Relaxed structures from a DFT study of Sc on Ga's site in Ga3AlP4 (P-43m)

They can include metastable forms and reference structures, such as a clean host or a free molecule. Learned potentials proposed many of the starting structures, and made any amorphous part.

A periodic cell (Al6Ga17P24Sc), relaxed in r2SCAN with forces of up to 0.12 eV/Å left:
48
Lattice="-5.4595 -5.4595 5.4595 -5.4595 5.4595 5.4595 -5.4595 0 -10.9189" pbc="T T T"
P -6.909 1.26 -6.737
Ga -8.162 -2.732 -5.479
Al -5.456 -0.032 -5.431
Ga -8.215 2.726 -5.439
P -9.472 -4.192 -4.176
P -6.819 -1.384 -4.071
P -9.563 1.364 -4.084
P -4.085 1.355 -4.092
Sc -10.921 -2.71 -2.722
Ga -5.457 -2.73 -2.704
Ga -8.148 0.035 -2.732
Ga -2.727 -0.012 -2.731
Ga -10.917 2.729 -2.729
P -4.093 -1.363 -1.356
P -12.271 1.365 -1.374
P -6.794 1.387 -1.365
P -9.55 4.088 -1.363
P -9.448 -1.264 -1.263
Ga -8.154 -2.733 0.038
Al -10.907 0.035 0.03
Al -5.454 0.002 0.002
Ga -8.185 2.725 -0.002
P -12.264 -1.38 1.352
P -6.806 -1.355 1.387
P -9.549 1.39 1.389
P -4.088 1.36 1.359
P -6.821 4.096 1.355
Ga -10.904 -2.728 2.713
Ga -5.469 -2.731 2.744
Ga -13.619 -0.036 2.73
Ga -8.186 0.006 2.73
Ga -2.757 -0.039 2.728
Ga -5.455 2.732 2.704
P -6.829 -4.105 4.091
P -9.568 -1.354 4.074
P -4.112 -1.382 4.107
P -12.285 1.361 4.1
P -6.821 1.391 4.069
P -4.094 4.078 4.073
Ga -8.218 -2.734 5.42
Al -5.467 0.034 5.431
Al -5.46 5.429 5.434
Al -10.921 0.002 5.458
Ga -8.188 2.725 5.458
P -6.923 -1.267 6.724
P -9.577 1.385 6.822
P -6.825 4.086 6.822
Ga -8.223 0.035 8.19

A periodic cell (Al6Ga17P24Sc, charge +2), relaxed in r2SCAN with forces of up to 0.34 eV/Å left:
48
Lattice="-5.4595 -5.4595 5.4595 -5.4595 5.4595 5.4595 -5.4595 0 -10.9189" pbc="T T T"
P -6.854 1.3 -6.765
P -9.48 4.015 -6.831
Ga -8.19 -2.678 -5.512
Al -10.768 -0.183 -5.483
Al -5.482 -0.02 -5.41
Ga -8.227 2.548 -5.278
P -9.858 -3.809 -4.281
P -11.52 -2.149 -4.248
P -6.84 -1.39 -4.065
P -4.125 1.373 -4.098
P -9.618 1.268 -4.006
Ga -2.781 -0.057 -2.814
Ga -5.481 -2.715 -2.68
Ga -8.17 -0.019 -2.668
Ga -10.93 2.747 -2.743
Sc -11.977 -1.718 -1.761
P -6.852 -4.094 -1.358
P -4.076 -1.376 -1.361
P -6.801 1.376 -1.374
P -9.593 4.102 -1.363
P -9.524 -1.333 -1.271
P -12.223 1.307 -1.347
Ga -8.189 -2.738 0.045
Al -5.426 0.011 -0.019
Ga -8.157 2.736 -0.032
Al -10.759 0.059 0.181
P -6.825 -1.323 1.337
P -4.043 1.369 1.319
P -12.35 -1.292 1.373
P -6.803 4.056 1.357
P -9.488 1.458 1.461
Ga -2.681 0.029 2.65
Ga -5.494 -2.682 2.675
Ga -5.444 2.656 2.695
Ga -10.898 -2.696 2.758
Ga -8.139 0.01 2.754
Ga -13.834 0.164 2.753
P -6.815 -4.188 3.913
P -3.996 -1.381 3.938
P -9.448 -1.379 4.13
P -6.732 1.276 4.159
Ga -8.042 -2.87 5.394
Al -10.928 -0.068 5.422
Ga -8.113 2.73 5.405
P -9.601 1.426 6.713
P -6.784 4.09 6.778
Ga -8.582 0.394 8.436
Al -10.954 -0.01 10.814

A periodic cell (Al6Ga17P24Sc, charge +4), relaxed in r2SCAN with forces of up to 0.25 eV/Å left:
48
Lattice="-5.4595 -5.4595 5.4595 -5.4595 5.4595 5.4595 -5.4595 0 -10.9189" pbc="T T T"
P -6.858 1.234 -6.83
P -9.534 4.085 -6.741
Al -5.424 -0.021 -5.453
Ga -8.256 -2.573 -5.39
Ga -8.267 2.553 -5.321
P -11.913 -1.784 -4.342
P -10.328 -3.316 -4.212
P -6.788 -1.362 -4.062
P -4.049 1.32 -4.113
P -12.264 4.039 -4.105
P -9.602 1.258 -4.006
Ga -2.724 -0.099 -2.79
Ga -8.111 0.008 -2.694
Ga -10.94 2.699 -2.717
Sc -11.943 -1.771 -1.735
P -9.464 -1.369 -1.362
P -4.061 -1.386 -1.369
P -6.761 1.371 -1.377
P -9.558 4.03 -1.357
P -12.284 1.353 -1.258
Ga -8.17 -2.778 0.016
Al -5.425 -0.013 -0.02
Al -0.117 0.064 0.046
Ga -8.101 2.699 -0.003
Al -10.752 0.083 0.116
P -12.197 -1.442 1.286
P -6.808 -1.366 1.315
P -4.076 1.358 1.347
P -6.77 4.069 1.346
P -9.439 1.406 1.428
Ga -2.713 -0.032 2.623
Ga -10.817 -2.785 2.73
Ga -5.495 -2.727 2.667
Ga -8.11 -0.03 2.733
Ga -10.867 2.729 2.732
Ga -5.443 2.705 2.711
Ga -13.374 -0.296 2.958
P -6.841 -4.144 3.961
P -4.075 -1.375 3.973
P -9.497 -1.37 4.074
P -6.769 1.337 4.095
P -12.242 1.366 4.078
Ga -8.211 -2.849 5.343
Al -10.882 -0.057 5.439
Al -5.375 -0.03 5.376
Ga -8.127 2.721 5.396
P -9.559 1.405 6.739
Ga -8.514 0.329 8.419

A periodic cell (Al6Ga17P24Sc, charge -2), relaxed in r2SCAN with forces of up to 0.11 eV/Å left:
48
Lattice="-5.4595 -5.4595 5.4595 -5.4595 5.4595 5.4595 -5.4595 0 -10.9189" pbc="T T T"
P -6.9 1.265 -6.718
Ga -8.163 -2.754 -5.479
Al -5.453 -0.035 -5.424
Ga -8.218 2.709 -5.441
P -9.497 -4.17 -4.18
P -6.812 -1.4 -4.074
P -9.568 1.36 -4.078
P -4.082 1.353 -4.097
P -12.275 4.083 -4.102
Sc -10.928 -2.706 -2.702
Ga -5.456 -2.735 -2.698
Ga -8.147 0.024 -2.725
Ga -2.729 -0.015 -2.732
Ga -10.919 2.714 -2.729
P -4.099 -1.347 -1.355
P -12.271 1.357 -1.377
P -6.788 1.392 -1.367
P -9.558 4.085 -1.36
P -9.449 -1.268 -1.247
Ga -8.148 -2.727 0.035
Al -10.906 0.036 0.031
Al -5.452 0.007 0.003
Ga -8.187 2.737 -0.005
P -12.267 -1.379 1.348
P -6.796 -1.338 1.393
P -9.547 1.39 1.387
P -4.084 1.354 1.36
P -6.819 4.109 1.358
Ga -10.9 -2.716 2.7
Ga -13.638 -0.024 2.716
Ga -8.187 0 2.73
Ga -2.743 -0.031 2.735
Ga -5.456 2.73 2.7
Ga -5.472 -2.722 2.756
P -6.83 -4.111 4.093
P -4.107 -1.383 4.108
P -9.578 -1.339 4.075
P -12.29 1.35 4.1
P -6.823 1.39 4.071
P -4.097 4.07 4.076
Ga -8.218 -2.73 5.42
Al -5.464 0.033 5.425
Al -5.459 5.432 5.428
Al -10.925 0.006 5.458
Ga -8.186 2.74 5.457
P -6.906 -1.283 6.705
P -9.58 1.392 6.823
Ga -8.217 0.02 8.169

A periodic cell (Al6Ga17P24Sc, charge -2, atomic moments summing to 0.7 μB), relaxed in r2SCAN with forces of up to 0.10 eV/Å left:
48
Lattice="-5.4595 -5.4595 5.4595 -5.4595 5.4595 5.4595 -5.4595 0 -10.9189" pbc="T T T"
P -9.573 -1.387 -6.801
P -6.931 1.27 -6.721
Ga -8.147 -2.74 -5.487
Al -5.462 -0.023 -5.439
Ga -8.23 2.729 -5.433
P -9.468 -4.154 -4.174
P -6.811 -1.386 -4.08
P -9.575 1.356 -4.074
P -4.08 1.354 -4.098
P -12.278 4.096 -4.095
Sc -10.934 -2.723 -2.698
Ga -5.454 -2.734 -2.705
Ga -8.147 0.026 -2.731
Ga -2.73 -0.013 -2.731
Ga -10.918 2.725 -2.728
P -4.096 -1.36 -1.352
P -12.26 1.348 -1.388
P -6.784 1.393 -1.367
P -9.555 4.098 -1.365
P -9.434 -1.278 -1.269
Ga -8.142 -2.73 0.038
Al -10.896 0.018 0.008
Al -5.452 0.009 0.005
Ga -8.185 2.731 -0.011
P -12.265 -1.376 1.34
P -6.795 -1.349 1.393
P -9.549 1.387 1.38
P -4.09 1.36 1.36
P -6.821 4.098 1.355
Ga -10.902 -2.723 2.703
Ga -13.626 -0.026 2.715
Ga -8.184 0.014 2.728
Ga -2.758 -0.04 2.738
Ga -5.457 2.729 2.708
Ga -5.469 -2.731 2.751
P -6.835 -4.108 4.092
P -9.576 -1.347 4.066
P -12.281 1.358 4.102
P -6.82 1.386 4.079
P -4.104 4.084 4.084
Ga -8.226 -2.733 5.413
Al -5.471 0.014 5.45
Al -5.45 5.449 5.449
Al -10.923 0.005 5.456
Ga -8.185 2.731 5.463
P -6.925 -1.292 6.725
P -9.584 1.389 6.82
Ga -8.218 0.019 8.175

A periodic cell (Al6Ga17P24Sc, charge -1, atomic moments summing to 0.4 μB), relaxed in r2SCAN:
48
Lattice="-5.4595 -5.4595 5.4595 -5.4595 5.4595 5.4595 -5.4595 0 -10.9189" pbc="T T T"
P -6.905 1.262 -6.73
Ga -8.165 -2.742 -5.474
Al -5.455 -0.033 -5.433
Ga -8.214 2.718 -5.444
P -9.482 -4.184 -4.177
P -6.813 -1.388 -4.074
P -9.563 1.364 -4.08
P -4.08 1.353 -4.099
Sc -10.923 -2.71 -2.714
Ga -5.458 -2.732 -2.702
Ga -8.146 0.03 -2.727
Ga -2.728 -0.012 -2.731
Ga -10.919 2.723 -2.73
P -4.096 -1.357 -1.355
P -12.274 1.364 -1.377
P -6.787 1.393 -1.37
P -9.551 4.084 -1.363
P -9.448 -1.262 -1.259
Ga -8.152 -2.728 0.029
Al -10.907 0.035 0.025
Al -5.454 0.006 0.002
Ga -8.185 2.728 -0.004
P -12.261 -1.382 1.348
P -6.804 -1.347 1.388
P -9.551 1.39 1.388
P -4.087 1.354 1.362
P -6.82 4.101 1.357
Ga -10.895 -2.722 2.704
Ga -13.626 -0.034 2.717
Ga -8.187 0.006 2.729
Ga -2.752 -0.039 2.74
Ga -5.454 2.731 2.703
Ga -5.478 -2.726 2.753
P -6.833 -4.109 4.097
P -4.115 -1.385 4.111
P -9.569 -1.347 4.076
P -12.286 1.352 4.099
P -6.82 1.389 4.07
P -4.097 4.077 4.075
Ga -8.217 -2.73 5.428
Al -5.466 0.032 5.434
Al -5.458 5.43 5.436
Al -10.922 0.005 5.458
Ga -8.188 2.728 5.458
P -6.916 -1.27 6.719
P -9.585 1.393 6.825
P -6.824 4.083 6.82
Ga -8.223 0.03 8.177

A periodic cell (Al6Ga17P24Sc, charge +3, atomic moments summing to 0.5 μB), relaxed in r2SCAN with forces of up to 0.15 eV/Å left:
48
Lattice="-5.4595 -5.4595 5.4595 -5.4595 5.4595 5.4595 -5.4595 0 -10.9189" pbc="T T T"
P -6.881 1.261 -6.79
P -9.51 4.069 -6.755
Al -10.823 -0.05 -5.55
Ga -8.252 -2.584 -5.427
Al -5.463 -0.011 -5.435
Ga -8.266 2.538 -5.315
P -11.82 -1.861 -4.371
P -10.231 -3.427 -4.285
P -6.804 -1.377 -4.056
P -4.072 1.329 -4.118
P -12.252 4.072 -4.1
P -9.621 1.263 -4.004
Ga -2.743 -0.091 -2.81
Ga -8.139 -0.005 -2.688
Ga -10.947 2.705 -2.717
Sc -11.918 -1.788 -1.789
P -4.067 -1.38 -1.364
P -6.77 1.366 -1.385
P -9.492 -1.337 -1.319
P -12.267 1.34 -1.261
P -9.582 4.051 -1.348
Ga -8.191 -2.749 0.027
Al -5.426 -0.005 -0.015
Al -0.103 0.047 -0.004
Ga -8.121 2.692 -0.013
Al -10.737 0.079 0.138
P -12.221 -1.421 1.293
P -6.803 -1.368 1.326
P -4.064 1.377 1.325
P -6.785 4.051 1.342
P -9.453 1.427 1.453
Ga -2.714 0.004 2.634
Ga -10.833 -2.773 2.731
Ga -5.494 -2.72 2.691
Ga -8.11 -0.022 2.736
Ga -5.43 2.705 2.707
Ga -10.891 2.733 2.753
Ga -13.384 -0.287 2.974
P -6.847 -4.176 3.943
P -4.05 -1.359 3.955
P -9.493 -1.369 4.076
P -6.767 1.344 4.106
P -12.258 1.368 4.107
Ga -8.17 -2.844 5.333
Al -10.886 -0.062 5.448
Ga -8.122 2.74 5.414
P -9.563 1.408 6.743
Ga -8.518 0.345 8.436

A periodic cell (Al12Ga35P48Sc), relaxed in r2SCAN:
96
Lattice="5.4595 10.9189 5.4595 5.4595 5.4595 -10.9189 -5.4595 10.9189 -5.4595" pbc="T T T"
Ga -0.001 13.651 -13.648
P 1.366 15.019 -12.285
Ga 2.729 13.649 -10.918
Al -0.01 16.348 -10.891
Ga 2.756 19.112 -10.892
P 4.017 9.634 -9.626
P 1.347 12.298 -9.564
P 4.093 15.015 -9.554
P 1.362 17.743 -9.559
P 6.82 17.743 -9.554
P -1.374 14.999 -9.533
P 4.108 20.479 -9.54
Ga 0.002 8.189 -8.189
Sc 5.463 8.163 -8.182
Ga -2.726 10.923 -8.193
Ga 2.703 10.951 -8.19
Ga 0 13.649 -8.192
Ga 5.458 13.645 -8.19
Ga 2.727 16.379 -8.189
Ga 5.459 19.106 -8.188
Ga 2.728 21.839 -8.185
P 1.365 9.559 -6.825
P -1.342 12.279 -6.841
P 4.095 12.285 -6.819
P 1.363 15.012 -6.83
P 6.821 15.015 -6.829
P 4.097 17.741 -6.826
P 1.362 20.471 -6.827
P 6.81 20.476 -6.839
P 4.094 23.206 -6.822
P 3.996 6.735 -6.727
P 6.907 9.646 -6.746
Ga 2.726 2.727 -5.454
Al 0.001 10.916 -5.459
Ga 2.728 13.649 -5.459
Ga -2.695 13.65 -5.494
Ga 8.188 13.651 -5.461
Al 0.002 16.373 -5.465
Al 5.455 16.372 -5.459
Ga 2.731 19.105 -5.463
Ga 8.165 19.111 -5.484
Al 5.455 21.834 -5.462
Ga 2.693 8.19 -5.423
Al 5.467 10.944 -5.432
P -4.001 12.197 -4.192
P 1.341 6.821 -4.075
P -1.346 9.538 -4.101
P 4.091 9.559 -4.095
P 1.361 12.285 -4.097
P 6.823 12.305 -4.076
P -1.365 15.019 -4.097
P 4.091 15.013 -4.092
P 9.55 15.018 -4.095
P 1.363 17.739 -4.106
P 6.818 17.743 -4.102
P 4.094 20.471 -4.097
Ga -0.002 2.73 -2.727
Ga -2.732 5.461 -2.731
Ga 2.727 5.461 -2.727
Ga -0.003 8.189 -2.725
Ga 5.457 8.188 -2.733
Ga -2.696 10.892 -2.732
Ga 2.726 10.919 -2.727
Ga -0.003 13.647 -2.731
Ga 5.446 13.646 -2.718
Ga 8.153 16.35 -2.727
Ga -2.699 16.414 -2.728
Ga 2.728 16.38 -2.731
Ga 0.011 19.108 -2.742
P 1.363 4.098 -1.364
P -1.37 6.838 -1.374
P 4.097 6.824 -1.365
P 1.362 9.555 -1.367
P -1.361 12.283 -1.36
P 4.089 12.279 -1.36
P 1.364 15.013 -1.369
P 6.8 14.999 -1.356
P 4.098 17.741 -1.367
P -1.34 17.763 -1.361
P 1.373 20.46 -1.389
Al -0.008 5.48 -0.021
Ga 2.73 8.19 -0.004
Al 0.003 10.915 0.002
Al 5.458 10.914 -0.001
Ga 2.726 13.646 0.001
Al 0.006 16.376 0.001
Al 5.453 16.377 0.006
Ga 2.733 19.106 -0.004
Al 0.007 21.808 -0.029
P 1.364 6.826 1.358
P 4.095 9.553 1.362
P 6.816 12.283 1.364
P 4.089 15.012 1.366
P 1.363 17.748 1.361
Ga 2.731 10.918 2.728
P 4.094 12.282 4.096

A periodic cell (Al12Ga35P48Sc, charge -1, atomic moments summing to 0.4 μB), relaxed in r2SCAN:
96
Lattice="5.4595 10.9189 5.4595 5.4595 5.4595 -10.9189 -5.4595 10.9189 -5.4595" pbc="T T T"
Ga 2.731 10.917 -13.643
Ga 0.001 13.653 -13.646
P 1.368 15.016 -12.283
Ga 2.726 13.639 -10.92
Al -0.016 16.355 -10.915
Ga 2.758 19.11 -10.899
P 3.998 9.662 -9.652
P 1.342 12.302 -9.561
P 4.093 15.012 -9.557
P 1.357 17.742 -9.568
P 6.818 17.737 -9.553
P -1.368 15.01 -9.541
P 4.112 20.477 -9.541
Ga 0.007 8.185 -8.186
Sc 5.472 8.232 -8.197
Ga -2.716 10.924 -8.19
Ga 2.694 10.941 -8.191
Ga 5.456 13.637 -8.193
Ga -0.004 13.651 -8.198
Ga 2.723 16.376 -8.197
Ga 5.459 19.106 -8.188
Ga 2.728 21.839 -8.187
P 4.029 6.753 -6.765
P 1.366 9.55 -6.818
P -1.328 12.281 -6.842
P 4.093 12.28 -6.821
P 1.363 15.012 -6.833
P 6.821 15.011 -6.831
P 4.098 17.735 -6.829
P 9.559 17.739 -6.816
P 1.36 20.468 -6.829
P 6.807 20.472 -6.836
P 4.096 23.208 -6.821
P 6.926 9.669 -6.726
Ga 2.728 2.729 -5.451
Ga -2.722 8.191 -5.461
Al 0.009 10.908 -5.465
Ga -2.702 13.62 -5.481
Ga 2.727 13.643 -5.464
Ga 8.192 13.646 -5.458
Al 0.001 16.368 -5.469
Al 5.458 16.369 -5.457
Ga 2.734 19.102 -5.465
Ga 8.165 19.108 -5.476
Al 5.456 21.834 -5.459
Ga 2.705 8.154 -5.439
Al 5.463 10.935 -5.432
P -4.02 12.198 -4.165
P 1.339 6.812 -4.069
P -1.331 9.538 -4.105
P 4.086 9.55 -4.106
P 1.362 12.283 -4.099
P 6.815 12.306 -4.074
P -1.359 15.014 -4.107
P 4.09 15.008 -4.093
P 9.55 15.015 -4.093
P 1.361 17.739 -4.109
P 6.82 17.733 -4.095
P 4.097 20.468 -4.097
Ga 0 2.727 -2.72
Ga 2.725 5.449 -2.723
Ga -0.001 8.179 -2.732
Ga 5.452 8.184 -2.74
Ga -2.703 10.884 -2.746
Ga 2.722 10.903 -2.734
Ga -0.005 13.642 -2.734
Ga 5.441 13.643 -2.708
Ga 8.166 16.346 -2.705
Ga -2.687 16.405 -2.73
Ga 2.729 16.379 -2.732
Ga 0.018 19.113 -2.739
P 1.367 4.089 -1.356
P -1.365 6.843 -1.377
P 4.097 6.823 -1.367
P 1.356 9.549 -1.367
P -1.361 12.277 -1.365
P 4.082 12.268 -1.363
P 1.364 15.01 -1.371
P 4.098 17.741 -1.365
P -1.331 17.766 -1.365
P 1.376 20.47 -1.384
P 6.788 14.997 -1.347
Al -0.007 5.476 -0.028
Ga 2.727 8.183 -0.004
Al -0.001 10.91 -0.002
Al 5.459 10.912 -0.001
Ga 2.725 13.639 0.002
Al 0.009 16.376 0
Al 5.447 16.373 0.014
Al 0.012 21.811 -0.008
P 1.365 6.821 1.358
P 4.096 9.551 1.36
P 6.817 12.281 1.366
P 4.087 15.005 1.369
P 1.367 17.748 1.364
Ga 2.737 10.917 2.733

A periodic cell (Al6Ga17P24Sc), relaxed in HSE06 with forces of up to 0.12 eV/Å left:
48
Lattice="-5.4595 -5.4595 5.4595 -5.4595 5.4595 5.4595 -5.4595 0 -10.9189" pbc="T T T"
P -6.895 1.272 -6.749
Ga -8.16 -2.739 -5.474
Al -5.46 -0.03 -5.433
Ga -8.217 2.721 -5.445
P -9.486 -4.181 -4.164
P -6.817 -1.385 -4.069
P -9.565 1.361 -4.08
P -4.084 1.355 -4.1
P -12.28 4.095 -4.095
Sc -10.92 -2.713 -2.723
Ga -5.456 -2.728 -2.697
Ga -8.152 0.029 -2.727
Ga -2.728 -0.008 -2.73
Ga -10.917 2.733 -2.729
P -12.269 1.362 -1.378
P -6.795 1.387 -1.365
P -9.552 4.096 -1.364
P -4.09 -1.359 -1.349
P -9.47 -1.275 -1.277
Ga -8.159 -2.728 0.027
Al -10.91 0.031 0.028
Al -5.458 0.002 0.003
Ga -8.189 2.728 -0.004
P -12.263 -1.388 1.349
P -6.824 4.101 1.35
P -6.811 -1.356 1.384
P -9.556 1.391 1.387
P -4.088 1.356 1.357
Ga -10.899 -2.729 2.714
Ga -5.473 -2.73 2.745
Ga -13.618 -0.035 2.725
Ga -8.185 0.012 2.729
Ga -2.758 -0.037 2.733
Ga -5.458 2.732 2.696
P -6.83 -4.104 4.099
P -9.562 -1.354 4.074
P -4.111 -1.389 4.113
P -12.284 1.355 4.102
P -6.817 1.392 4.072
P -4.098 4.075 4.07
Ga -8.214 -2.728 5.43
Al -5.463 0.031 5.433
Al -5.455 5.432 5.435
Al -10.916 0.001 5.457
Ga -8.184 2.729 5.463
P -6.901 -1.277 6.737
P -9.577 1.386 6.824
Ga -8.22 0.028 8.185

A periodic cell (Al6Ga17P24Sc, charge -1, net moment 1 μB), relaxed in HSE06:
48
Lattice="-5.4595 -5.4595 5.4595 -5.4595 5.4595 5.4595 -5.4595 0 -10.9189" pbc="T T T"
P -9.573 -1.39 -6.797
P -6.892 1.27 -6.74
Ga -8.164 -2.754 -5.47
Al -5.46 -0.029 -5.433
Ga -8.214 2.71 -5.449
P -9.497 -4.174 -4.166
P -6.817 -1.391 -4.073
P -9.566 1.359 -4.081
P -12.274 4.095 -4.093
Sc -10.924 -2.712 -2.714
Ga -5.46 -2.73 -2.698
Ga -8.151 0.027 -2.724
Ga -2.728 -0.009 -2.73
Ga -10.917 2.721 -2.729
P -4.094 -1.356 -1.351
P -12.268 1.357 -1.378
P -6.787 1.389 -1.366
P -9.557 4.096 -1.367
P -9.464 -1.272 -1.272
Ga -8.158 -2.725 0.021
Al -10.902 0.032 0.024
Al -5.454 0.003 0.006
Ga -8.189 2.735 -0.012
P -12.259 -1.388 1.339
P -9.54 -4.104 1.356
P -6.808 -1.352 1.388
P -9.551 1.396 1.387
P -4.081 1.352 1.36
P -6.822 4.102 1.353
Ga -10.897 -2.724 2.704
Ga -13.627 -0.033 2.707
Ga -8.186 0.011 2.73
Ga -2.752 -0.039 2.747
Ga -5.455 2.73 2.697
Ga -5.474 -2.725 2.755
P -6.832 -4.106 4.1
P -9.566 -1.35 4.074
P -12.29 1.35 4.097
P -6.822 1.397 4.074
P -4.099 4.072 4.072
Ga -8.211 -2.724 5.434
Al -5.47 0.031 5.434
Al -5.453 5.435 5.435
Al -10.922 0.003 5.454
Ga -8.185 2.737 5.469
P -6.901 -1.278 6.731
P -9.585 1.389 6.825
Ga -8.22 0.025 8.177

A periodic cell (Al6Ga17P24Sc, charge +2), relaxed in HSE06:
48
Lattice="-5.4595 -5.4595 5.4595 -5.4595 5.4595 5.4595 -5.4595 0 -10.9189" pbc="T T T"
P -6.852 1.302 -6.765
P -9.467 4.009 -6.828
Ga -8.197 -2.688 -5.504
Al -10.766 -0.186 -5.489
Al -5.487 -0.016 -5.409
Ga -8.228 2.54 -5.274
P -9.873 -3.793 -4.259
P -11.529 -2.138 -4.25
P -6.843 -1.396 -4.067
P -4.132 1.377 -4.097
P -9.629 1.261 -4.002
Ga -2.783 -0.059 -2.816
Ga -5.484 -2.718 -2.676
Ga -8.172 -0.023 -2.67
Ga -10.936 2.748 -2.744
Sc -11.945 -1.746 -1.769
P -6.858 -4.101 -1.356
P -4.08 -1.375 -1.359
P -6.797 1.379 -1.384
P -9.599 4.108 -1.366
P -9.526 -1.331 -1.267
P -12.218 1.299 -1.345
Ga -8.192 -2.738 0.047
Al -5.428 0.015 -0.02
Ga -8.16 2.736 -0.041
Al -10.758 0.061 0.184
P -6.823 -1.323 1.337
P -4.044 1.375 1.316
P -12.355 -1.288 1.362
P -6.807 4.051 1.355
P -9.486 1.464 1.462
Ga -2.681 0.033 2.647
Ga -5.495 -2.687 2.676
Ga -13.832 0.157 2.749
Ga -5.442 2.66 2.698
Ga -10.9 -2.682 2.753
Ga -8.137 0.011 2.757
P -6.812 -4.196 3.916
P -3.991 -1.386 3.936
P -9.447 -1.381 4.133
P -6.727 1.276 4.164
Ga -8.04 -2.87 5.391
Al -10.932 -0.073 5.421
Ga -8.108 2.737 5.406
P -9.602 1.425 6.705
P -6.775 4.105 6.774
Ga -8.583 0.396 8.441
Al -10.935 0.001 10.818

A periodic cell (Al6Ga17P24Sc, charge +4), relaxed in HSE06 with forces of up to 0.11 eV/Å left:
48
Lattice="-5.4595 -5.4595 5.4595 -5.4595 5.4595 5.4595 -5.4595 0 -10.9189" pbc="T T T"
P -6.834 1.257 -6.844
P -9.518 4.077 -6.732
Al -10.831 -0.025 -5.539
Al -5.425 -0.007 -5.452
Ga -8.216 -2.572 -5.396
Ga -8.257 2.545 -5.314
P -10.346 -3.286 -4.281
P -11.925 -1.776 -4.342
P -6.776 -1.359 -4.058
P -4.049 1.32 -4.109
P -12.257 4.046 -4.093
P -9.6 1.249 -4
Ga -2.721 -0.101 -2.79
Ga -8.117 -0.008 -2.684
Ga -10.932 2.696 -2.715
Sc -11.94 -1.772 -1.751
P -9.492 -1.402 -1.389
P -4.07 -1.38 -1.363
P -6.769 1.371 -1.379
P -9.567 4.038 -1.354
P -12.268 1.337 -1.259
Ga -8.182 -2.776 0.011
Al -5.432 -0.008 -0.02
Al -0.117 0.048 0.037
Ga -8.11 2.699 -0.004
Al -10.734 0.068 0.112
P -12.194 -1.438 1.275
P -6.817 -1.363 1.307
P -6.768 4.063 1.346
P -9.44 1.403 1.431
P -4.079 1.352 1.354
Ga -2.708 -0.025 2.639
Ga -10.823 -2.784 2.729
Ga -5.506 -2.718 2.661
Ga -8.108 -0.03 2.737
Ga -10.867 2.721 2.74
Ga -5.437 2.708 2.716
Ga -13.362 -0.308 2.966
P -6.834 -4.146 3.968
P -4.074 -1.389 3.989
P -9.501 -1.368 4.076
P -6.765 1.339 4.104
P -12.246 1.364 4.085
Ga -8.222 -2.857 5.343
Al -10.886 -0.058 5.441
Ga -8.126 2.734 5.398
P -9.567 1.415 6.732
Ga -8.541 0.357 8.442

A periodic cell (Al6Ga17P24Sc, charge -2), relaxed in HSE06 with forces of up to 0.10 eV/Å left:
48
Lattice="-5.4595 -5.4595 5.4595 -5.4595 5.4595 5.4595 -5.4595 0 -10.9189" pbc="T T T"
P -9.56 -1.385 -6.799
P -6.885 1.273 -6.728
Ga -8.163 -2.766 -5.472
Al -5.45 -0.028 -5.426
Ga -8.218 2.699 -5.447
P -9.515 -4.162 -4.172
P -6.814 -1.397 -4.079
P -9.568 1.352 -4.08
P -12.267 4.093 -4.092
Sc -10.928 -2.712 -2.704
Ga -5.462 -2.731 -2.696
Ga -8.153 0.018 -2.722
Ga -2.73 -0.014 -2.73
Ga -10.918 2.705 -2.728
P -4.099 -1.35 -1.351
P -12.268 1.348 -1.375
P -6.793 1.389 -1.367
P -9.562 4.093 -1.371
P -9.471 -1.279 -1.259
Ga -8.157 -2.725 0.023
Al -10.902 0.037 0.036
Al -5.456 0.002 0.005
Ga -8.193 2.744 -0.012
P -12.272 -1.382 1.339
P -9.54 -4.1 1.361
P -6.801 -1.347 1.393
P -4.079 1.35 1.355
P -9.546 1.399 1.39
P -6.822 4.108 1.356
Ga -10.906 -2.716 2.698
Ga -13.639 -0.016 2.708
Ga -8.185 0.003 2.73
Ga -2.742 -0.027 2.742
Ga -5.453 2.731 2.695
Ga -5.465 -2.718 2.758
P -6.83 -4.104 4.094
P -9.575 -1.345 4.072
P -12.291 1.345 4.101
P -6.825 1.4 4.072
P -4.097 4.068 4.075
Ga -8.21 -2.723 5.428
Al -5.467 0.034 5.422
Al -5.46 5.437 5.426
Al -10.921 0 5.457
Ga -8.181 2.748 5.467
P -6.887 -1.29 6.718
P -9.578 1.388 6.823
Ga -8.214 0.015 8.169

A periodic cell (Al6Ga17P24Sc, charge +3, net moment 1 μB), relaxed in HSE06 with forces of up to 0.11 eV/Å left:
48
Lattice="-5.4595 -5.4595 5.4595 -5.4595 5.4595 5.4595 -5.4595 0 -10.9189" pbc="T T T"
P -6.861 1.285 -6.795
P -9.506 4.059 -6.756
Al -10.81 -0.063 -5.543
Ga -8.24 -2.59 -5.427
Al -5.462 -0.004 -5.436
Ga -8.261 2.533 -5.309
P -11.815 -1.875 -4.366
P -10.229 -3.429 -4.309
P -6.798 -1.376 -4.059
P -4.078 1.327 -4.111
P -12.252 4.072 -4.105
P -9.623 1.256 -3.994
Ga -2.745 -0.092 -2.808
Ga -8.145 -0.02 -2.681
Ga -10.949 2.706 -2.718
Sc -11.92 -1.786 -1.799
P -4.08 -1.369 -1.356
P -6.783 1.368 -1.386
P -9.514 -1.36 -1.328
P -12.263 1.335 -1.259
P -9.587 4.049 -1.346
Ga -8.2 -2.754 0.027
Al -5.434 0.007 -0.012
Al -0.095 0.04 -0.009
Ga -8.124 2.699 -0.007
Al -10.731 0.07 0.134
P -12.216 -1.423 1.292
P -6.815 -1.358 1.318
P -4.065 1.376 1.332
P -6.777 4.062 1.342
P -9.46 1.428 1.452
Ga -2.701 0.015 2.639
Ga -10.833 -2.769 2.741
Ga -5.499 -2.711 2.681
Ga -8.111 -0.012 2.739
Ga -5.434 2.703 2.708
Ga -10.891 2.733 2.758
Ga -13.389 -0.287 2.969
P -6.835 -4.18 3.94
P -4.04 -1.366 3.951
P -9.485 -1.364 4.082
P -6.752 1.332 4.118
P -12.261 1.367 4.107
Ga -8.17 -2.854 5.332
Al -10.886 -0.056 5.444
Ga -8.12 2.744 5.403
P -9.567 1.418 6.733
Ga -8.539 0.364 8.448
